DFT results

PBEsol on r²SCAN geometries run on Ni3Si (space group Pm-3m), interstitial Be (remark: not checked against measurements) finished: solution energy of Be relative to bulk Be = 2.30 eV